Ni4Ga3Si in R3, rhombohedral by DFT-r2SCAN → L* (CIELAB colour) 78, color coordinate a* 0.00, CIELAB yellow-blue coordinate b* 4, CIELAB chroma C* 4
Y2RuPt in P4/mmm by DFT-r2SCAN → L* (CIELAB colour) 73, color coordinate a* 0.00, CIELAB yellow-blue coordinate b* 2, CIELAB chroma C* 2
SrPt2GaSn in P2_1/m, monoclinic by DFT-r2SCAN → L* (CIELAB colour) 83, color coordinate a* 0.00, CIELAB yellow-blue coordinate b* 10, CIELAB chroma C* 10
Y2Cu5Ga5 in Pmmm, orthorhombic by DFT-r2SCAN → L* (CIELAB colour) 79, color coordinate a* 4, CIELAB yellow-blue coordinate b* 3, CIELAB chroma C* 5
Ba3CaSn3 in Cmcm, orthorhombic by DFT-r2SCAN → L* (CIELAB colour) 75, color coordinate a* -2, CIELAB yellow-blue coordinate b* 3, CIELAB chroma C* 4
Ta2Rh5Ga in Pbam, orthorhombic by DFT-r2SCAN → L* (CIELAB colour) 79, color coordinate a* -1, CIELAB yellow-blue coordinate b* -1, CIELAB chroma C* 1
ZrTiGa2 in P4/mmm by DFT-r2SCAN → L* (CIELAB colour) 74, color coordinate a* 3, CIELAB yellow-blue coordinate b* 0.00, CIELAB chroma C* 3
AlGe in Cm, monoclinic by DFT-r2SCAN → L* (CIELAB colour) 79, color coordinate a* 0.00, CIELAB yellow-blue coordinate b* -1, CIELAB chroma C* 1
Ni8AlGe2 in Immm, orthorhombic by DFT-r2SCAN → L* (CIELAB colour) 82, color coordinate a* 1, CIELAB yellow-blue coordinate b* 12, CIELAB chroma C* 12
Sr2Rh3PdBi4 in P-4m2, tetragonal by r2SCAN+rVV10 → L* (CIELAB colour) 72, color coordinate a* 3, CIELAB yellow-blue coordinate b* 12, CIELAB chroma C* 13
ordered Mg0.25Zn0.75Ag in P4/mmm, tetragonal by DFT-r2SCAN → L* (CIELAB colour) 82, color coordinate a* 11, CIELAB yellow-blue coordinate b* 1, CIELAB chroma C* 11
BaAg3Si in P4/nmm, tetragonal by DFT-r2SCAN → L* (CIELAB colour) 79, color coordinate a* -1, CIELAB yellow-blue coordinate b* 4, CIELAB chroma C* 5
Sr2MgCu3Ga4 in P-4m2, tetragonal by DFT-r2SCAN → L* (CIELAB colour) 88, color coordinate a* -7, CIELAB yellow-blue coordinate b* 21, CIELAB chroma C* 22
Sr2Pt4Si2As in I-4m2, tetragonal by DFT-r2SCAN → L* (CIELAB colour) 75, color coordinate a* 2, CIELAB yellow-blue coordinate b* 12, CIELAB chroma C* 12
HfTi2PdN in P4/mmm, tetragonal by DFT-r2SCAN → L* (CIELAB colour) 76, color coordinate a* -2, CIELAB yellow-blue coordinate b* -2, CIELAB chroma C* 3
La3Rh8Pt in R-3m, rhombohedral by DFT-r2SCAN → L* (CIELAB colour) 83, color coordinate a* 1, CIELAB yellow-blue coordinate b* 5, CIELAB chroma C* 5
LaMg3Cu in P2_1/m, monoclinic by DFT-r2SCAN → L* (CIELAB colour) 86, color coordinate a* -1, CIELAB yellow-blue coordinate b* 4, CIELAB chroma C* 4
BaNi2In2 in C2/m, monoclinic by DFT-r2SCAN → L* (CIELAB colour) 79, color coordinate a* 0.00, CIELAB yellow-blue coordinate b* 9, CIELAB chroma C* 9
Ba2Au5Ga3 in P-4m2, tetragonal by DFT-r2SCAN → L* (CIELAB colour) 82, color coordinate a* 2, CIELAB yellow-blue coordinate b* 5, CIELAB chroma C* 6
Sn4AsTe2Se in P2/m, monoclinic by r2SCAN+rVV10 → L* (CIELAB colour) 88, color coordinate a* 1, CIELAB yellow-blue coordinate b* 2, CIELAB chroma C* 2
Sr3Au2In9 in Immm, orthorhombic by DFT-r2SCAN → L* (CIELAB colour) 84, color coordinate a* 1, CIELAB yellow-blue coordinate b* 0.00, CIELAB chroma C* 1
Ca3BiTe4 in I4/mmm, tetragonal by r2SCAN+rVV10 → L* (CIELAB colour) 46, color coordinate a* 19, CIELAB yellow-blue coordinate b* -17, CIELAB chroma C* 25
CuZr4Se8 in F-43m, cubic by DFT-r2SCAN → L* (CIELAB colour) 67, color coordinate a* 1, CIELAB yellow-blue coordinate b* 10, CIELAB chroma C* 10
C14 Laves phase NbFe2 in P63/mmc by DFT-r2SCAN → L* (CIELAB colour) 82, color coordinate a* -1, CIELAB yellow-blue coordinate b* 3, CIELAB chroma C* 3
ErCd3 in Cmcm by DFT-r2SCAN → L* (CIELAB colour) 81, color coordinate a* 0.00, CIELAB yellow-blue coordinate b* 4, CIELAB chroma C* 4
SrLaPt in P4/mmm, tetragonal by DFT-r2SCAN → L* (CIELAB colour) 82, color coordinate a* -8, CIELAB yellow-blue coordinate b* 29, CIELAB chroma C* 30
Ca2Cu3ZnAl4 in P-4m2, tetragonal by DFT-r2SCAN → L* (CIELAB colour) 84, color coordinate a* 4, CIELAB yellow-blue coordinate b* 7, CIELAB chroma C* 8
Sr3Au2Al7 in R-3m, rhombohedral by DFT-r2SCAN → L* (CIELAB colour) 81, color coordinate a* 1, CIELAB yellow-blue coordinate b* 3, CIELAB chroma C* 3
Sc5AuGa4 in P4/mmm, tetragonal by DFT-r2SCAN → L* (CIELAB colour) 79, color coordinate a* 0.00, CIELAB yellow-blue coordinate b* 3, CIELAB chroma C* 3
Mg8Pd in I4/mmm, tetragonal by DFT-r2SCAN → L* (CIELAB colour) 94, color coordinate a* -1, CIELAB yellow-blue coordinate b* 0.00, CIELAB chroma C* 1
Ti2WCo in P4/mmm by DFT-r2SCAN → L* (CIELAB colour) 79, color coordinate a* 0.00, CIELAB yellow-blue coordinate b* 1, CIELAB chroma C* 1
BaCaZn in I4mm, tetragonal by DFT-r2SCAN → L* (CIELAB colour) 84, color coordinate a* -4, CIELAB yellow-blue coordinate b* 12, CIELAB chroma C* 13